DFT results

Ca2NbWN5 [Cmc21]
functional: r²SCAN
number of 4d electrons per niobium atom in filled states: 3.0
normalized first moment of the occupied Nb 4d projected density of states about the VBM: -2.97 eV
number of 5d electrons per tungsten atom in filled states: 3.5
normalized first moment of the occupied W 5d projected density of states about the VBM: -4.18 eV
number of 2p electrons per nitrogen atom in filled states: 4.2
normalized first moment of the occupied N 2p projected density of states about the VBM: -2.36 eV

Y2Rh2In [C2/c]
functional: r²SCAN
number of 4d electrons per yttrium atom in filled states: 1.9
occupied Y 4d band centre relative to EF: -2.32 eV
number of 4d electrons per rhodium atom in filled states: 8.4
occupied Rh 4d band centre relative to EF: -2.40 eV
number of 5s electrons per indium atom in filled states: 1.2
occupied In 5s band centre relative to EF: -6.25 eV

Cr2Pt9Zn [P4/mmm]
functional: r²SCAN
number of 3d electrons per chromium atom in filled states: 4.9
occupied Cr 3d band centre relative to EF: -2.09 eV
number of 5d electrons per platinum atom in filled states: 9.0
occupied Pt 5d band centre relative to EF: -3.57 eV
number of 3d electrons per zinc atom in filled states: 10
occupied Zn 3d band centre relative to EF: -7.16 eV

LaY2Cu [P4/mmm]
functional: r²SCAN
number of 5d electrons per lanthanum atom in filled states: 2.5
occupied La 5d band centre relative to EF: -0.86 eV
number of 4f electrons per lanthanum atom in filled states: 0.1
occupied La 4f band centre relative to EF: -0.48 eV
number of 4d electrons per yttrium atom in filled states: 2.1
occupied Y 4d band centre relative to EF: -1.46 eV

RbSi3BO8 [C2]
functional: r²SCAN
number of 4p electrons per rubidium atom in filled states: 6.0
normalized first moment of the occupied Rb 4p projected density of states about the VBM: -8.24 eV
number of 3p electrons per silicon atom in filled states: 0.9
normalized first moment of the occupied Si 3p projected density of states about the VBM: -5.03 eV
number of 2p electrons per boron atom in filled states: 1.1
normalized first moment of the occupied B 2p projected density of states about the VBM: -5.55 eV

SnGeVO6 [P42nm]
functional: r2SCAN+U
number of 4p electrons per germanium atom in filled states: 0.9
normalized first moment of the occupied Ge 4p projected density of states about the VBM: -5.15 eV
number of 3d electrons per vanadium atom in filled states: 2.9
normalized first moment of the occupied V 3d projected density of states about the VBM: -2.82 eV
number of 2p electrons per oxygen atom in filled states: 5.0
normalized first moment of the occupied O 2p projected density of states about the VBM: -3.15 eV

Sr2PdAu3Sn4 [P-4m2]
functional: r²SCAN
number of 5p electrons per tin atom in filled states: 3.1
occupied Sn 5p band centre relative to EF: -3.00 eV

C7H5N3O2 [P-1]
functional: r2SCAN+rVV10
number of 2p electrons per carbon atom in filled states: 2.7
normalized first moment of the occupied C 2p projected density of states about the VBM: -5.16 eV
number of 1s electrons per hydrogen atom in filled states: 0.6
normalized first moment of the occupied H 1s projected density of states about the VBM: -6.24 eV
number of 2p electrons per oxygen atom in filled states: 4.6
normalized first moment of the occupied O 2p projected density of states about the VBM: -4.52 eV